DFT results

N_Si near the SiO₂/Si(001) interface, Si side of interface 1, 8.9 Å in, site bound to 4 Si by HSE (remark: one site in one model; this method missed its lab check) => transition level above valence band of amorphous SiO2 (0/-1) 4.54 eV, transition level below conduction band of amorphous SiO2 (0/-1) 2.93 eV
C on Si's site near the interface of nitrided SiO2 on the polar faces of 4H-SiC, 3.2 Å into the 4H-SiC from interface 1, the Si face, (0001), of 4H-SiC against nitrided SiO2, at a site bonded to 4 C by HSE (remark: one site in one model; this method missed its lab check) => transition level above valence band of amorphous SiO2 (0/-1) 5.26 eV, transition level below conduction band of amorphous SiO2 (0/-1) 2.21 eV